| Formula | Case | Functional | Remark | Activation barrier from reactants adsorbed at infinite separation [eV] |
|---|---|---|---|---|
| reaction of adsorbed NH3 with adsorbed I to form adsorbed NH2 and adsorbed HI on the Si-terminated (110) facet of Mo5Si3 | - | optB88-vdW//rev-vdW-DF2 | the same calculation in rev-vdW-DF2 missed its lab check | 1.98 |
| reaction Rh(C2H4)2(acac)* + O* → Rh(C2H4)2* + CH3C(O)2CHC(CH3)O* on Rh(111) precovered with 7.6 O per nm² | 1.57 nm² cell, acac: acetylacetonate | rev-vdW-DF2 | this method missed its lab check on clean surfaces' barriers; the layer has a lower arrangement that the search missed; the barrier may be too high, as the path starts above the reactants' lowest state; the layer rearranges into a higher form than its reference, and a lower one may exist; the search may have missed a lower arrangement of the layer; the barrier may be too low, as DFT didn't follow the whole path; DFT didn't follow the whole path | 1.82 |
| the reaction MoBr4* + Si* → MoBr3* + SiBr* on Si-terminated Mo3Si(110) precovered with 17.7 Si per nm² | 1.35 nm² cell | r²SCAN+rVV10//rev-vdW-DF2 | the same calculation in rev-vdW-DF2 missed its lab check on clean surfaces' barriers; the surface itself rearranges; the barrier may be too high, as the path starts above the reactants' lowest state; the search may have missed a lower arrangement of the layer; a lower path, on which other bonds change too, may exist; the barrier may be too low, as DFT didn't follow the whole path; DFT didn't follow the whole path | 1.03 |
| Langmuir–Hinshelwood step Ir(CH2CHCH2)3* + H* → Ir(CH2CHCH2)2* + CH3CHCH2* on the (211) surface of Ir precovered with 5.5 H per nm² | slab cell with a surface area of 1.82 nm² | rev-vdW-DF2 | this method missed its lab check on clean surfaces' barriers; only an estimate, as no saddle converged | 1.13 |
| reaction MoO2(acac)2* + H* → MoO2(acac)* + Hacac* on Mo(110) precovered with 4.6 H per nm² | 1.75 nm² cell, Hacac: acetylacetone (enol), acac: acetylacetonate | RPBE//rev-vdW-DF2 | an adsorbed state may be short-lived; the barrier may be too high, as the path starts above the reactants' lowest state; the barrier may be too low, as DFT didn't follow the whole path; a lower path may have been missed; only an estimate, as no saddle converged | 2.16 |
| the reaction Mo(OH)Cl4* + H* → MoCl4* + H2O* on Mo/N-terminated β-Mo2N(001) | - | RPBE//rev-vdW-DF2 | only an estimate, as no saddle converged | 1.90 |
| step in which adsorbed CH3OH and adsorbed Br react to give adsorbed CH3O and adsorbed HBr on W(110) | - | rev-vdW-DF2 | this method missed its lab check | 1.30 |
| reaction H2* + Cl* → HCl* + H* on Al-terminated Al3Ta(110) precovered with 8.6 Cl per nm² | slab cell with a surface area of 1.4 nm² | optB88-vdW//rev-vdW-DF2 | the same calculation in rev-vdW-DF2 missed its lab check on clean surfaces' barriers; the surface itself rearranges; an adsorbed state may be short-lived; the layer has a lower arrangement that the search missed; may include a further rebuilding of the surface | 1.85 |
| reaction Cu(P(CH3)3)(Cp)* + H* → Cu(P(CH3)3)* + CpH* on Al/Cu-terminated θ-CuAl2(101) | - | rev-vdW-DF2 | this method missed its lab check; a bond is so stretched that an adsorbate may be little more than its pieces; only an estimate, as no saddle converged | 0.74 |
| reaction SiH4* + Cl* → SiH3* + HCl* on Si-terminated TaSi2(10-12) precovered with 9.2 Cl per nm² | slab cell with a surface area of 1.53 nm² | r²SCAN+rVV10//rev-vdW-DF2 | the same calculation in rev-vdW-DF2 missed its lab check on clean surfaces' barriers; the surface itself rearranges; an adsorbed state may be short-lived; the layer rearranges into a higher form than its reference, and a lower one may exist; the layer has a lower arrangement that the search missed; the barrier may be too high, as the path starts above the reactants' lowest state; may include a further rebuilding of the surface; the layer is metastable; only an estimate, as no saddle converged | 3.60 |
| reaction Ru(C2H5)Cp(CO)2* + O* → Ru(C2H5)Cp(CO)* + CO2* on Ru(0001) precovered with 7.5 O per nm² | slab cell with a surface area of 1.59 nm² | rev-vdW-DF2 | this method missed its lab check on clean surfaces' barriers; an adsorbed state may be short-lived; the barrier may be far too high, as the path may not begin at the reactant's lowest pose; the barrier may be too low, as DFT didn't follow the whole path | 1.99 |
| reaction Co(iPr-amd)2* + H* → Co(iPr-amd)* + HiPr-amd* on Co/Si-terminated CoSi2(110) | HiPr-amd: N,N'-diisopropylacetamidine, iPr-amd: N,N'-diisopropylacetamidinate | r²SCAN+rVV10//rev-vdW-DF2 | the same calculation in rev-vdW-DF2 missed its lab check; the saddle is only one stage's, and another may be higher; the barrier may be far too high, as the path may not begin at the reactant's lowest pose; DFT didn't follow the whole path | 0.73 |
| reaction H2O* + O* → 2 OH* on Ni-terminated δ-Ni2Si(100) (axes b < a < c) precovered with 15.3 Si per nm² | slab cell with a surface area of 1.05 nm² | optB88-vdW//rev-vdW-DF2 | the same calculation in rev-vdW-DF2 missed its lab check on clean surfaces' barriers; a lower minimum lies just before the saddle; the top lies below the separated reactants or products | -0.18 |
| the reaction Ni(EtCp)* + H* → Ni* + EtCpH* on Al-terminated Ni2Al3(10-11) | EtCpH: 1-ethylcyclopentadiene | RPBE//rev-vdW-DF2 | the surface itself rearranges; the saddle is only one stage's, and another may be higher; DFT didn't follow the whole path | 3.01 |
| reaction Cu(hfac)(cod)* + O* → Cu(cod)* + CF3C(O)2CHC(CF3)O* on Cu(111) | cod: 1,5-cyclooctadiene, hfac: hexafluoroacetylacetonate | optB88-vdW//rev-vdW-DF2 | the same calculation in rev-vdW-DF2 missed its lab check; the saddle is only one stage's, and another may be higher; a lower minimum lies just before the saddle; DFT didn't follow the whole path; the top lies below the separated reactants or products | -0.09 |
| hydrogen-transfer step NH3* + Me-amd* → NH2* + HMe-amd* over Co(0001) | HMe-amd: N,N'-dimethylacetamidine, Me-amd: N,N'-dimethylacetamidinate | optB88-vdW//rev-vdW-DF2 | the same calculation in rev-vdW-DF2 missed its lab check | 0.91 |